Crystal & Space group & Case & Functional & Remark & Result \\
\hline
Na$_{6}$PNbS$_{8}$ & P$\bar{4}$m2, #115 & - & DFT-r2SCAN & doubtful & m$_{h}$* (harmonic average over directions) 7.931 mₑ \\
C7H8S & P21 & - & rVV10 & - & m$_{h}$* (harmonic average over directions) 6.352 mₑ \\
C$_{3}$H$_{7}$NO$_{2}$ & P$\bar{1}$, #2 & external pressure of 1 GPa & mTASK & doubtful & m$_{h}$* (harmonic average over directions) 7.756 mₑ \\
chalcostibite CuSbS2 & Pnma & - & DFT-r2SCAN & - & m$_{h}$* (harmonic average over directions) 6.054 mₑ \\
fergusonite LuNbO$_{4}$ & - & - & r²SCAN+SOC & - & m$_{h}$* (harmonic average over directions) 1.916 mₑ \\
Li$_{2}$MnSnS$_{4}$ & Pc, #7 & - & r²SCAN+rVV10 & - & m$_{h}$* (harmonic average over directions) 0.895 mₑ; maximum atom-resolved spin moment 4.351 Bohr magnetons \\
AgP$_{2}$BiSe$_{6}$ & - & free-standing 2D crystal & AM05 & doubtful & m$_{h}$* (harmonic average over directions) 1.017 mₑ \\
ScF$_{3}$ & P6$_{3}$/mmc, #194 & - & SCAN & - & m$_{h}$* (harmonic average over directions) 2.194 mₑ \\